Simulation summary

Compound & Symmetry & System & Method & Remark & Result \\
\hline
F⁺ fragment ion production via e⁻ + ZrF(OH)$_{2}$ → Zr(OH)$_{2}$ + F⁺ + 2e⁻ in the gas phase & - & - & PBE0-D3(BJ)//ωB97X-D3(BJ) & not checked against measurements; a ground state's spin is unsure & thermochemical threshold energy at 0 K 24.24 eV \\
gas-phase reaction SnMe3(NC4H8) → SnMe3 + NC4H8 & - & NC4H8: pyrrolidino & CCSD(T)//PBE0-D3(BJ) & not checked against measurements & bond dissociation enthalpy at 298 K 270.6 kJ/mol \\
gaseous CrO2I2 & - & name: diiododioxochromium & ωB97X-D3(BJ) & - & Cr-O distance (center to ligand) 1.532 Å; Cr-I distance (center to ligand) 2.441 Å; I-Cr-I angle 111 degrees; I-Cr-O angle 109 degrees; O-Cr-O angle 110 degrees \\
C at the coincidence boundary between Rh (111) and TiN (001) & - & most stable solute position, Γ = 1/1.00 atoms/nm², 16:11 interface supercell, twisted by 4.3°, TiN lattice strained 2.4% and -0.8% & r²SCAN & an idealized interface, with no sites tried inside the TiN & shortest C-N distance from the solute 1.35 Å; Bader charge of the C solute 0.02 e; Voronoi volume of the C solute 8.2 Å³ \\
bare W(110) & - & (cyclopentadienyl)tris(dimethylamido)hafnium adsorbed on a full inhibitor layer of 1,3-dimethylimidazol-2-ylidene (bound by IMe → C5H7N2* + ½ H2; 3.4 per nm²), 1.48 nm² cell, gas at 10 Pa & transition-state theory on rev-vdW-DF2//r2SCAN+rVV10 & not checked against measurements; with estimated vibrations & log10 of the equilibrium fractional coverage by the intact molecule, ignoring reactions (250 °C) -9.3 \\
otherwise clean Ge(001) surface in its 2×1 reconstruction under −3.0% in-plane strain & - & reaction Cl* + H* → HCl(g) (recombinative desorption) at neighbouring atoms of two dimers in one row (Ge-Cl and Ge-H), 2.41 nm² slab cell & transition-state theory on r2SCAN+rVV10 & this method missed its lab check on barriers; a state with two lone dangling bonds may have a lower, spin-polarized form; the products lie above the transition state & log10 of the rate constant of crossing the barrier in s⁻¹ (300 °C) 1.8; log10 of the rate constant of crossing the barrier in s⁻¹ (400 °C) 3.4; log10 of the rate constant of crossing the barrier in s⁻¹ (500 °C) 4.7 \\
SiF2I2* ⟶ SiFI2* + F* at the Si-terminated (011) facet of IrSi (lattice constants b < a < c) & - & - & harmonic transition-state theory on optB88-vdW//rev-vdW-DF2 & the same calculation in rev-vdW-DF2 missed its lab check on barriers; only an estimate, as no saddle converged & log10 of the forward rate constant in s⁻¹ (200 °C) 8.3; log10 of the forward rate constant in s⁻¹ (300 °C) 9.1; log10 of the forward rate constant in s⁻¹ (400 °C) 9.7; log10 of the backward rate constant in s⁻¹ (300 °C, per site at unit coverages) -4.4; log10 of the reaction probability per collision from the gas (300 °C) -1.9 \\
Si–O bond cleavage in Si(OH)$_{3}$-OHf(OH)$_{3}$ (hafnium silicate cluster model) by HF with H$_{3}$O⁺ in aqueous solution & - & extra explicit H2O: 3, etchant: 1 mol/L, preassociated, mechanism: associative & LC-ωPBE-D3(BJ)/SMD//B3LYP-D4 & this method missed its lab check; includes the metal's uptake of water; the metal may hold too few waters; forms with a further bridge, which can be much lower, were left out & Gibbs energy of the reactant complex relative to the separated reactants (25 °C) -87.1 kJ/mol; Gibbs energy of the first intermediate relative to the separated reactants (adduct, 25 °C) -59.6 kJ/mol; Gibbs energy of the second transition state relative to the separated reactants (2 H transfers, 25 °C) -26.1 kJ/mol; Gibbs energy of the second intermediate relative to the separated reactants (adduct, 25 °C) -66.1 kJ/mol; Gibbs energy of the third transition state relative to the separated reactants (Si-O breaks, 25 °C) -37.9 kJ/mol; Gibbs energy of the product complex relative to the separated reactants (25 °C) -66.5 kJ/mol \\
clean (110) surface of molybdenum & - & surface Mo atom (bonded to 10 Mo, and to O and Si of the adsorbate; 0.2 Å above the adsorbate-free surface's top heavy atom) beside reacted Si(nPr)(OMe)3 (split into C5H13O2Si (on Mo) and CH3O (on Mo)), adsorbate coverage of 0.65 per nm² & r2SCAN+rVV10 & other products may be lower & shortest bond length Mo-Mo 2.68 Å; longest bond length Mo-Mo 3.24 Å; bond length Mo-O (to the adsorbate) 2.26 Å; bond length Mo-Si (to the adsorbate) 2.59 Å \\
MoO2Cl adsorbed on Si-terminated tetragonal MoSi2(112) precovered with 12.1 O per nm² & - & 1.24 nm² cell & RPBE//rev-vdW-DF2 & the same calculation in rev-vdW-DF2 missed its lab check on clean surfaces; the surface itself rearranges; the layer rearranges into a higher form than its reference, and a lower one may exist; the layer has a lower arrangement that the search missed; may include a further rebuilding of the surface & adsorption energy (negative if bound) -0.32 eV; change in adsorption energy from the clean surface (positive if weaker) 3.22 eV \\
aqueous GeH$_{2}$(OH)-SGeH$_{3}$ + HF reaction (Ge–S cleavage, GeS$_{2}$ cluster model) & - & 3 extra explicit H2O, [etchant] = 1 M, associative pathway & PBE0-D3(BJ)/SMD//B3LYP-D4 & this method missed its lab check; the change with temperature is unreliable & log10 of the Eyring rate per bond in s⁻¹ (80 °C, 1 mol/L of etchant) 1.6 \\
gas-phase dissociation ZnEt2(NMe3) → ZnEt(NMe3) + C2H5 & - & - & ωB97M-V//ωB97X-D3(BJ) & not checked against measurements & bond dissociation energy at 0 K 2.92 eV \\
clean (0001) surface of ruthenium & - & C atom (in C6H5CoO; bonded to H, 2 C and Co; one of 5 alike) of reacted CoCp(CO)2 (split into C6H5CoO (on Ru) and CO (on Ru)), adsorbate coverage of 0.99 per nm² & PBEsol ΔSCF on r2SCAN+rVV10 geometries & not checked against measurements; other products may be lower & core-level C 1s binding-energy shift (relative to C bonded to H, 2 C and Co in gaseous CoCp(CO)2, after adding the adsorbate-free surface's work function) -1.69 eV \\
a-InGaZnO$_{4}$ at a low density of 4.75 g/cm³ & - & O atom (bonded to 1 Ga and 3 Zn; 3.48 Å from the defect) at interstitial H (charge +1; as a hydroxyl; nearest metals Ga at 2.6 Å, In at 2.8 Å, Ga at 2.9 Å, Zn at 3.0 Å and Zn at 3.4 Å) & r²SCAN & such values missed their lab check; a learned potential made the glass & quadrupole coupling C_Q of ¹⁷O -1.60 MHz; field-gradient asymmetry η 0.72 \\
amorphous Al2O3 with 7.2 OH per nm² & - & surface O atom (bonded to H, and to C of the adsorbate; 1.6 Å above the adsorbate-free surface's top heavy atom) beside reacted CO2 (turned into CHO3 (with OH from the slab, on Al)), coverage 0.90 per nm² & r2SCAN+rVV10 & one small patch, and a learned potential made the glass; the surface is metastable, as it has a lower form; other products may be lower & bond length O-H 0.97 Å; bond length O-C (to the adsorbate) 1.34 Å \\
aqueous conversion of [HfF5(H2O)2]⁻ (pentagonal bipyramidal, singlet) to [HfF5(H2O)]⁻ (octahedral, singlet) & - & balanced with H2O(l) & ωB97M-V/SMD//B3LYP-D4 with 12 explicit outer waters and a learned potential's vibrations & not checked against measurements; unsure by about 10 kJ/mol & standard Gibbs energy change at 25 °C 8.0 kJ/mol \\
the aqueous cleavage of the Ge-H bond of GeH(GeH3)2-H (a cluster model of germanium) by OH⁻ & - & 2 further explicit waters, etchant at 1 mol/L, associative path & r2SCAN-D4/SMD//B3LYP-D4 & this method missed its lab check & Gibbs energy of the reactant complex relative to the separated reactants (25 °C) 28.4 kJ/mol; Gibbs energy of the first transition state relative to the separated reactants (Ge-O forms, 25 °C) 80.3 kJ/mol; Gibbs energy of the first intermediate relative to the separated reactants (adduct, 25 °C) 79.0 kJ/mol; Gibbs energy of the second intermediate relative to the separated reactants (with the bond broken and a new group on the center, 25 °C) 101.5 kJ/mol; Gibbs energy of the third transition state relative to the separated reactants (H transfer, 25 °C) 94.7 kJ/mol; Gibbs energy of the product complex relative to the separated reactants (25 °C) 10.8 kJ/mol \\
hydroxylated monoclinic ZrO2(-111), with 4.5 bridging OH per nm² & - & C atom (in C11H24HfN3; bonded to 3 H and N; one of 6 alike) of reacted HfCp(NMe2)3 (turned into C11H24HfN3 (with H from the slab, on O)), coverage 0.75 per nm² & r2SCAN+rVV10 & other products may be lower & bond length C-H 1.10 Å; bond length C-N 1.45 Å; height above the adsorbate-free surface's top heavy atom 1.8 Å \\
gaseous SiOI⁺ & - & singlet, cation of: iodooxosilicon & ωB97X-D3(BJ) & - & harmonic wavenumber (mode 1 of 4 in ascending order) 188 cm-1; harmonic wavenumber (mode 2 of 4 in ascending order) 189 cm-1; harmonic wavenumber (mode 3 of 4 in ascending order) 389 cm-1; harmonic wavenumber (mode 4 of 4 in ascending order) 1360 cm-1 \\
Sc$_{3}$Ni$_{4}$Ge$_{4}$ & No. 71 & r2SCAN-relaxed structure, a < b < c & PBEsol & - & product ρλ of resistivity and mean free path (constant mean free path, along a) 16.2 ×10⁻¹⁶ Ω m²; product ρλ of resistivity and mean free path (constant mean free path, along b) 31.6 ×10⁻¹⁶ Ω m²; product ρλ of resistivity and mean free path (constant mean free path, along c) 21.3 ×10⁻¹⁶ Ω m²; product ρλ of resistivity and mean free path (constant mean free path, from the conductivity's mean over directions) 21.4 ×10⁻¹⁶ Ω m² \\
amorphous In-Ga-Zn-O (In:Ga:Zn = 4:1:1) & - & O atom (bonded to 2 In and 1 Zn; 3.72 Å from the defect) at an O vacancy holding two H (charge +2; as one H on metal and a hydroxyl; the missing O was bonded to 3 In and 1 Zn; nearest metals Zn at 1.9 Å, In at 2.1 Å, In at 2.2 Å, In at 2.4 Å and In at 3.6 Å) & HSE06 on r2SCAN geometries & such values missed their lab check; a learned potential made the glass & quadrupole coupling C_Q of ¹⁷O 4.64 MHz \\
zinc-blende InP & - & silicon at the indium position, defect charge +1, concentration 1e20 cm⁻³, carrier-phonon scattering not included & HSE06 (partly with r2SCAN force constants) + T-matrix and Boltzmann transport & the same calculation in r2SCAN missed its lab check on dopants that give free carriers; the defect's scattering is probably a little low & mean phonon-defect scattering rate from the force-constant change alone (0.5 THz) 0.012 ns⁻¹; mean phonon-defect scattering rate from the force-constant change alone (1 THz) 0.27 ns⁻¹; mean phonon-defect scattering rate from the force-constant change alone (1.5 THz) 3.5 ns⁻¹; mean phonon-defect scattering rate from the force-constant change alone (2 THz) 20 ns⁻¹; mean phonon-defect scattering rate from the force-constant change alone (3 THz) 60 ns⁻¹ \\
HgTl & Pm-3m & r2SCAN structure & PBEsol + Boltzmann transport with a constant mean free path & not checked against measurements & transverse orbital magnetoresistance Δρ/ρ (averaged over three axes, with field times mean free path at 100 T nm) 0.39 %; transverse orbital magnetoresistance Δρ/ρ (averaged over three axes, with field times mean free path at 1000 T nm) 13 %; longitudinal orbital magnetoresistance Δρ/ρ (averaged over three axes, with field times mean free path at 100 T nm) 0.15 %; longitudinal orbital magnetoresistance Δρ/ρ (averaged over three axes, with field times mean free path at 1000 T nm) 4.6 % \\
the reaction CH2NH* → CH2* + NH* on Ru/Si-terminated CsCl-type RuSi(110) & - & - & optB88-vdW//rev-vdW-DF2 & the same calculation in rev-vdW-DF2 missed its lab check & activation barrier from the adsorbed reactant 1.43 eV; energy of the transition state relative to the gas-phase reactant 0.24 eV \\
a-SiO$_{2}$ with an OH site density of 4.1 sites/nm² & - & reaction Ru(dmbd)(CO)3 → Ru(dmbd)(CO)2* + CO (Ru(dmbd)(CO)3 = tricarbonyl(2,3-dimethylbutadiene)ruthenium) at a full inhibitor layer of butylphosphonic acid (bound by BuPO3H2 + OH* → PC4H10O3* + H2O; 3.4 per nm²), lateral cell area: 1.45 nm² & ωB97M-V//r2SCAN+rVV10 & not checked against measurements; from a constrained structure, not a true saddle; one patch of a glass that a learned potential made; the slab has a lower form & transition-state energy (relative to the separated reactants) 4.34 eV; activation barrier (from the adsorbed state) 5.17 eV \\
In-Ga-O in the amorphous phase (In:Ga at. ratio 1:2) & - & Ga atom (bonded to 4 O; to 5 O without the defect; 2.16 Å from the defect) at an O vacancy holding one H (charge +1; as H on metal; the missing O was bonded to 4 Ga; nearest metals Ga at 1.8 Å, Ga at 2.0 Å, Ga at 2.2 Å, Ga at 2.2 Å and Ga at 3.3 Å) & LAK on r2SCAN geometries & such values missed their lab check; a learned potential made the glass & quadrupole coupling C_Q of ⁷¹Ga 18.4 MHz \\
BCl$_{3}$(s) & - & molecular crystal, space group P63/m, Z = 2 in the primitive cell & PBE0-D4//rev-vdW-DF2 & the same calculation in rev-vdW-DF2 missed its lab check on differences between like compounds; melting and decomposition are ignored & log10 of the vapor pressure in Pa (-150 °C) -2.4; log10 of the vapor pressure in Pa (-100 °C) 2.1; log10 of the vapor pressure in Pa (-50 °C) 4.6; log10 of the vapor pressure in Pa (25 °C) 6.7; sublimation temperature at a vapor pressure of 1 Torr 173 K \\
gas-phase dissociative electron attachment e⁻ + SnEt2Cl → SnEtCl + C2H5⁻ & - & - & r2SCAN-D4//ωB97X-D3(BJ) & not checked against measurements & thermochemical threshold energy at 0 K 1.63 eV \\
substitution of C$_{2}$H$_{3}$N$_{3}$ for H$_{2}$O in aqueous [Co(H$_{2}$O)$_{6}$]²⁺ to form [Co(C$_{2}$H$_{3}$N$_{3}$)(H$_{2}$O)$_{5}$]²⁺ & - & ligand, in any protonation state: 1,2,3-triazole & ωB97M-V/SMD//B3LYP-D4 with 12 explicit outer waters & this method missed its lab check; the method's mean absolute error on like measurements is 1.8 log units & log10 of the binding constant at 25 °C 1.8; standard Gibbs energy of reaction at 25 °C -10.4 kJ/mol \\
bare Cu(111) & - & reaction SiH3(NSi2H6) → SiH3* + NSi2H6*, 0.88 nm² cell & RPBE//r2SCAN+rVV10 & not checked against measurements & reaction energy (from the separated reactants to the adsorbed products) 1.37 eV \\
aluminum-doped Hf$_{0.5}$Zr$_{0.5}$O$_{2}$ in the polar Pca2_1 phase, Al on 12.5% of cation sites with compensating V_O on 3.12% of O sites & - & film orientation (111), 0% biaxial strain, Hf$_{14}$Zr$_{14}$Al$_{4}$O$_{62}$ simulation cell, one quasi-random structure & r2SCAN+rVV10 & not checked against measurements; the polar phase is strongly distorted; a more distorted form of the stress-free polar phase is lower & lattice constant a 5.227 Å; lattice constant b 4.989 Å; lattice constant c 5.038 Å \\
Ga interstitial in amorphous SiBCN with an H content of 8% & - & midgap Fermi level & PBEsol on r2SCAN geometries & not checked against measurements; the glass is a bond-switching model; the guest binds to a flaw of the glass in some cells & most stable charge state 1 e \\